Simulation summary

Compound & Case & Method & Remark & Proportion of the band due to the named motion [%] \\
\hline
low-cristobalite SiO$_2$(101) (single-silanol coverage: 4.9 nm⁻²) & band of the Mo-O stretch of OH bonded to Mo (mixed with the motion of the slab's own bonds; one mode per cell) at the reacting site after the step O-MoCl3(OH)* + H2O → O-MoCl2(OH)2* + HCl (earlier: MoCl5 binds at O-H and loses Cl as HCl, then H2O replaces the grafted group's Cl with OH, releasing HCl), slab model with a cell area of 1.6 nm² & r²SCAN+rVV10 & the product may have lower forms; less sure, as it couples to atoms that were held & 69 \\